Calculated properties

Cd2SbAsBr2 in Pm | rVV10 | calculated density: 5.302 g/cm^3 | average nearest-neighbor distance: 2.709 Å | mean bond length at the Sb site for 3-fold coordination: 2.758 Å | mean bond length at the As site for 3-fold coordination: 2.705 Å
In<sub>2</sub>Ca<sub>2</sub>O<sub>5</sub> in I-42m | RPA@r²SCAN | heat of formation: -2.30 eV/atom
Mg<sub>6</sub>GeO<sub>8</sub> in Fm-3m | PET-OMat-S (machine-learned potential) (remark: without LO-TO splitting) | highest-frequency Γ mode without LO–TO splitting: 581 cm-1
InCdPSe in R3m | B3PW91 | calculated band gap: 1.60 eV